Within optB86b-vdW, PtAgCu2 (P2/m) is found to have a density of states within about 0.2 eV of the Fermi level of 0.340 states/eV per atom and a mean Fermi velocity of 7.346 10⁵ m/s.
Within MACE-MPA-0 (machine-learned potential), CoAl$_{6}$Ge$_{2}$ (P-62m, no. 189) (P-62m configuration, 42% heteroatomic pairs) is found to have a volume of 17 Å³ per atom.
AgZn$_{5}$ (P4/mmm, no. 123) was studied in PET-OMAD-S (machine-learned potential) (remark: without LO-TO splitting), where its top optical phonon equals 197 cm⁻¹.
scheelite-type RbReO$_{4}$ (biaxially strained by +3% in the (100) plane) was studied in DFT-PBEsol, where its static permittivity equals 6.
Within SG4, ZrTa$_{2}$Al$_{4}$ (I4/mmm, no. 139) is found to have a density of states within about 0.2 eV of the Fermi level of 0.320 states/eV per atom.
Y$_{2}$Ni$_{3}$RhB$_{4}$C$_{2}$ (C222, no. 21) was studied in TM (remark: doubtful: it includes the strain energy of another functional's geometry), where its energy of formation equals -0.6 eV per atom.
NiCu$_{6}$ (Fmmm, no. 69) was studied in EAM (force field) (remark: doubtful: it relaxed to a cell whose proportions differ from the given one's by over 8%), where its volume equals 12 Å³ per atom.
Nb$_{7}$Ir (R-3m, no. 166) was studied in SevenNet-l3i5 (machine-learned potential), where its lowest optical phonon at the zone centre (negative if imaginary) equals 67.08 cm⁻¹.